indium gallium oxide (amorphous, 1 In per 1 Ga), O atom (bonded to 3 In and 1 Ga; 3.20 Å from the defect) at an O vacancy holding two H (charge +2; as one H on metal and a hydroxyl; the missing O was bonded to 2 In and 1 Ga; nearest metals Ga at 1.8 Å, In at 2.3 Å, In at 2.9 Å, In at 3.7 Å and Ga at 3.7 Å)
functional: r²SCAN
remark: not checked against measurements; a learned potential made the glass; without the cell's charged background, about 0.2 eV higher per unit of positive charge; with the core hole its sign may differ
initial-state O 1s binding-energy shift (relative to its element's mean in the defect-free film): 0.85 eV
initial-state O 1s binding-energy shift (relative to the same atom without the defect): 0.23 eV

amorphous In-Ga-Zn oxide (In:Ga:Zn = 1:2:1), O atom (bonded to 3 Ga; to 3 Ga and 1 Zn without the defect; 3.93 Å from the defect) at an O vacancy with one H 2.4 Å away (charge -1; as H on metal; the missing O was bonded to 3 Ga; the metals nearest to the vacant site are Ga at 1.4 Å, Zn at 2.0 Å, Ga at 2.3 Å, Zn at 3.0 Å and Ga at 3.2 Å)
functional: r²SCAN
remark: not checked against measurements; a learned potential made the glass; metals trap two of the electrons, and in HSE06 such forms are almost never as stable as charge +1; without the cell's charged background, about 0.2 eV higher per unit of positive charge; with the core hole its sign may differ
initial-state O 1s binding-energy shift (relative to its element's mean in the defect-free film): -0.08 eV
initial-state O 1s binding-energy shift (relative to the same atom without the defect): 0.14 eV

InGaZnO4 in a low-density amorphous state at 5.53 g/cm³, O atom (of a hydroxyl; neighbours Zn at 1.96 Å (which has 5 O), Ga at 2.10 Å (5 O), Zn at 2.40 Å (5 O); H at 0.973 Å; 0.97 Å from the defect) at interstitial H (charge +1; as a hydroxyl; nearest metals Zn at 2.4 Å, Ga at 2.7 Å, Zn at 2.8 Å, Ga at 2.8 Å and Zn at 2.9 Å)
functional: r²SCAN
remark: not checked against measurements; a learned potential made the glass; without the cell's charged background, about 0.2 eV higher per unit of positive charge; with the core hole its sign may differ
initial-state O 1s binding-energy shift (relative to its element's mean in the defect-free film): 0.32 eV
initial-state O 1s binding-energy shift (relative to the same atom without the defect): 1.04 eV

indium zinc oxide (amorphous, 2 In per 1 Zn), O atom (neighbours Zn at 2.18 Å (which has 4 O), In at 2.21 Å (6 O), In at 2.23 Å (5 O), In at 2.28 Å (6 O)), quenched structure 5, no defects
functional: r²SCAN
remark: not checked against measurements; a learned potential made the glass
initial-state O 1s binding-energy shift (relative to its element's mean in the defect-free film): 0.01 eV